First-principles data

Formula & Method & Specific GB resistivity γ [fΩ m²] \\
\hline
a Σ5(210) grain boundary in Rh with S in hole 1 & r2SCAN (CP2K, on a learned potential's structure) & 0.5438 \\
Σ19(331) grain boundary in rhodium with interstitial hydrogen at site 2 and chlorine replacing the host atom at the spacious site & LDA (SIESTA, on a learned potential's structure, single-ζ) & 0.5643 \\
Mo Σ19(116) GB with S segregated interstitially to both site 1 and site 3 & LDA (SIESTA, on a learned potential's structure, single-ζ) & 1.087 \\
Σ11(113) rhodium grain boundary with hydrogen segregated to interstices 1 and 2 & r2SCAN (our DFT code, on a learned potential's structure) & 0.3293 \\
C-decorated Ru (10$\bar{1}$2) grain boundary (interstitial site 2 + tight substitutional site) & r2SCAN (our DFT code, on a learned potential's structure) & 0.8604 \\
(111) twist grain boundary (Σ7) of pure Cu & LDA (CP2K, unrelaxed, minimal basis) & 0.1021 \\
Σ3 (110) twist boundary in molybdenum with sulfur replacing the host atom at the open site and carbon replacing the one at the tight site & LDA (SIESTA, on a learned potential's structure, single-ζ) & 1.036 \\
W Σ7(123) GB co-doped with O (interstitial site 1) and Si (loose substitutional site) & LDA (SIESTA, on a learned potential's structure, single-ζ) & 1.504 \\
a Σ19(116) grain boundary in Mo & r2SCAN (our DFT code, on a learned potential's structure) & 0.8196 \\
Σ11(332) grain boundary in W with P at interstitial site 2 and O at interstitial site 3 & LDA (SIESTA, unrelaxed, basis: double-ζ polarised) & 1.473 \\
Σ13(320) copper grain boundary in a 2-fold simulation cell, decorated with sulfur interstitially in void 1 and substitutionally at the compressed site & r2SCAN (our DFT code, on a learned potential's structure) & 0.7703 \\
(10$\bar{1}$2) grain-boundary interface in ruthenium & LDA (CP2K, on a learned potential's structure) & 0.5426 \\
a (10-13) grain boundary in Ru with S for its roomy atom and S for its tight atom & LDA (SIESTA, on a learned potential's structure, single-ζ) & 0.7231 \\
Σ9(221) copper bicrystal with oxygen occupying grain-boundary interstice 1 & LDA (SIESTA, on a learned potential's structure, single-ζ) & 0.8304 \\
(10$\bar{1}$5) boundary between ruthenium grains with interstitial fluorine impurities in cavities 1 and 2 & LDA (SIESTA, on a learned potential's structure, single-ζ) & 0.9129 \\
a (10-11) grain boundary in Ru with Cl for its tight atom & LDA (CP2K, on a learned potential's structure) & 0.6866 \\